Computed values

amorphous SiO₂ network, reaction Si-O + H2 → Si-H + H-O of one molecule with one Si-O bond, in the reactant complex for cleavage of one typical Si–O bond (length 1.63 Å, Si–O–Si angle 128°, Si center bound to 4 O, departing O to 2 Si) / r2SCAN+rVV10 (remark: a learned potential made the glass) / internuclear distance r between the attacked silicon and the leaving oxygen 1.63 Å / distance between the attacked Si and the attacking H of the molecule 4.07 Å / distance between the attacking H of the molecule and the transferred H 0.75 Å / distance between the leaving-group oxygen and the transferring hydrogen 2.94 Å
amorphous La₂Si₂O₇ network, reaction Si-O + H2O → Si-OH + H-O of one molecule with one Si-O bond, at one 1.59 Å bond picked for a low transition state, with the attacked Si bonded to 4 O, and the leaving O to 1 Si and 2 La at angles of 105° and 141° to the bond, with the molecule beside it, before it reacts / r2SCAN+rVV10 (remark: a learned potential made the glass; other bonds change too) / internuclear distance r between the attacked silicon and the leaving oxygen 1.59 Å / internuclear distance r between the attacked silicon and the oxygen of the attacking molecule 2.93 Å / O(molecule)–H(transferred) distance 1.11 Å / distance between the leaving-group oxygen and the transferring hydrogen 3.98 Å
methylated silica glass (SiCOH) with three Si atoms per methyl group (simulation cell Si₃₀C₁₀O₅₅H₃₀), reaction Si-O + H2O → Si-OH + H-O of one molecule with one Si-O bond, with the unreacted molecule next to a single site chosen for low TS energy (bond length 1.64 Å, attacked Si bound to 3 O and 1 C, leaving O bound to 2 Si at 124° to the bond) / r2SCAN+rVV10 (remark: the glass is a bond-switching model) / internuclear distance r between the attacked silicon and the leaving oxygen 1.64 Å / internuclear distance r between the attacked silicon and the oxygen of the attacking molecule 3.80 Å / O(molecule)–H(transferred) distance 0.97 Å / distance between the leaving-group oxygen and the transferring hydrogen 3.11 Å
phosphosilicate glass (PSG) with P:Si = 1:8 (Si₃₂P₄O₇₄ model), reaction Si-O + HBr → Si-Br + H-O of one molecule with one Si-O bond, at one 1.63 Å bond picked for a low product, with the attacked Si bonded to 4 O, and the leaving O to 2 Si at an angle of 137° to the bond, at the transition state / r2SCAN+rVV10 (remark: the glass is a bond-switching model) / internuclear distance r between the attacked silicon and the leaving oxygen 1.79 Å / internuclear distance r between the attacked silicon and the bromine of the attacking molecule 2.69 Å / Br(molecule)–H(transferred) distance 2.27 Å / distance between the leaving-group oxygen and the transferring hydrogen 1.02 Å